First-principles data

Within DFT-PBEsol, S substituting for Si at the Σ9 (221)[1-10] symmetric tilt grain boundary in fluorite CoSi2 (one solute atom per 1.27 nm²) (remark: not checked against measurements) is found to have a segregation energy from a substitutional site in bulk CoSi2 (negative if bound) (most stable site) of -0.72 eV.